{"formula": "HgZnS2", "sg": "P3m1", "case": "+3% uniaxial strain along [11-20]", "xc": "DFT (PBEsol)", "volume [A^3/atom]": 22}
{"formula": "ordered ZnS₀.₅Se₀.₅", "sg": "P3m1, #156", "case": "(0001) plane strained biaxially by -3.6%", "xc": "MACE-MPA-0 (machine-learned potential)", "strain-induced change in total energy [meV atom⁻¹]": 24.96, "mean in-plane normal stress in the tension-positive convention [GPa]": -5.308}
{"formula": "CdNi₂Br₆", "case": "2D form", "xc": "HSE06 hybrid DFT", "valence band maximum below the vacuum level [eV]": 7.4}
{"formula": "CuAu-ordered GaAlN2", "sg": "P-4m2", "xc": "DFT (PBE)", "static εr": 10}
{"formula": "Al₂CS", "sg": "P3m1, #156", "case": "same cell size and shape as Ga₂CS", "xc": "DFT (PBEsol)", "remark": "doubtful", "bulk elastic modulus [GPa]": 78}
{"formula": "NiClI", "case": "2D form", "xc": "PBE+U", "maximum spin magnetic moment on a single atom [μB]": 1.613}
{"formula": "Ga2SeS", "case": "sheet", "xc": "SCAN", "computed band gap Eg [eV]": 2.6}
{"formula": "TiTaWMo", "sg": "Cmm2, #35", "case": "(010) plane strained biaxially by -1.6%", "xc": "EAM (force field)", "volume [A^3/atom]": 16}
{"formula": "Pb3HfTi2O9", "sg": "Cmmm", "case": "at 4 GPa", "xc": "MACE-MPA-0+D3(BJ) (machine-learned potential)", "volume [A^3/atom]": 13}
{"formula": "Mg2BePAs", "sg": "P3m1", "xc": "PET-OMAD-S (machine-learned potential)", "formation enthalpy [eV/atom]": -0.4}
{"formula": "Mg2TlAl", "sg": "F-43m", "xc": "PET-OMat-S (machine-learned potential)", "formation enthalpy [eV/atom]": 0.1}
{"formula": "MnCo₇", "sg": "Cmm2, #35", "xc": "r2SCAN meta-GGA", "computed band gap Eg [eV]": 0.0}